Conduction electrons in SrBr₂ (Pnma) was studied in r2SCAN+SOC, where its thermopower at 600 K for a doping level of 1e+18 cm⁻³ equals -459 μV/K, its thermopower at 600 K for a doping level of 1e+19 cm⁻³ equals -268 μV/K, its thermopower at 600 K for a doping level of 1e+20 cm⁻³ equals -132 μV/K and its thermopower at 600 K for a doping level of 1e+21 cm⁻³ equals -102 μV/K. Conduction electrons in Bi₂Te₃ (R3m) was studied in HSE06+SOC, where its thermopower at 600 K for a doping level of 1e+18 cm⁻³ equals -120 μV/K, its thermopower at 600 K for a doping level of 1e+19 cm⁻³ equals -210 μV/K and its thermopower at 600 K for a doping level of 1e+20 cm⁻³ equals -103 μV/K.